{"formula": "BaLa₂Se₃", "sg": "P3̄m1, trigonal", "case": "sheared by +2.4% between the [112̄0] and [0001] axes", "xc": "HSE", "lowest optical phonon frequency at Γ (imaginary shown as negative) [cm-1]": 67.46}
{"formula": "AlB2-type YB₂", "xc": "GGA-PBEsol", "lowest optical phonon frequency at Γ (imaginary shown as negative) [cm-1]": 356.9}
{"formula": "CaPtP", "sg": "P6₃/mmc, hexagonal", "xc": "GGA-PBEsol", "lowest optical phonon frequency at Γ (imaginary shown as negative) [cm-1]": 58.24, "ρab (phonon-limited, 300 K) [uOhm cm]": 19.04, "phonon contribution to the c-axis resistivity at room temperature [uOhm cm]": 180.4, "electron-phonon interaction constant lambda": 0.618, "electron mean free path (EMFP) at room temperature [nm]": 5.072}
{"formula": "Li₂TlCl₃", "sg": "Immm, orthorhombic", "xc": "r²SCAN", "lowest optical phonon frequency at Γ (imaginary shown as negative) [cm-1]": 40.76}
{"formula": "CuAlSe₂", "sg": "Pm, monoclinic", "case": "under 0.5 GPa", "xc": "r²SCAN+D3(BJ)", "lowest optical phonon frequency at Γ (imaginary shown as negative) [cm-1]": 53.55}
{"formula": "ordered Hg₀.₆Zn₀.₄Te", "sg": "I4̄m2, tetragonal", "case": "uniaxially strained by -1.2% along [001]", "xc": "r²SCAN", "lowest optical phonon frequency at Γ (imaginary shown as negative) [cm-1]": 16.72}
{"formula": "PdNO2Br6", "sg": "Cmmm", "case": "at 1.5 GPa", "xc": "rVV10", "lowest optical phonon frequency at Γ (imaginary shown as negative) [cm-1]": -367.3}
{"formula": "LiZnN", "sg": "R3m, rhombohedral", "xc": "PET-OMat-S (machine-learned potential)", "lowest optical phonon frequency at Γ (imaginary shown as negative) [cm-1]": 49.70}